Calculations on a (010) slab of HgZn2Se3 (Cc, No. 9) (6.2 Å film) with DFT (PBEsol) yield a conduction band minimum below the vacuum level of 4.1 eV.
Calculations on a (11-20) slab of WC-type ZrSe (21.2 Å film) with MS-PBEl yield a conduction band minimum below the vacuum level of 3.1 eV.